DFT results

Compound & Space group & System & Functional & Remark & Result \\
\hline
InP & - & substitutional zinc impurity at the indium site neighboring a substitutional zinc impurity at the indium site & HSE & - & net magnetic moment of the defect with charge -2 0 μ_B \\
4H-SiC & - & carbon vacancy defect neighboring a substitutional chlorine impurity at the carbon site & HSE & Cl_C–v_C(+5) may not be converged & net magnetic moment of the defect with charge +5 0 μ_B \\
α-Al$_2$O$_3$ & R$\bar{3}$c & substitutional titanium impurity at the aluminum site neighboring a substitutional calcium impurity at the aluminum site & HSE & - & net magnetic moment of the defect with charge +2 2 μ_B; net magnetic moment of the defect with charge +1 1 μ_B; net magnetic moment of the defect with charge 0 0 μ_B; net magnetic moment of the defect with charge -1 1 μ_B; net magnetic moment of the defect with charge -2 2 μ_B \\
alpha-quartz SiO2 & P3221 & interstitial O next to interstitial O & HSE & O_i–O_i(-3) is lower with its parts further apart; O_i–O_i(-3) may not be converged & net magnetic moment of the defect with charge -3 1 μ_B \\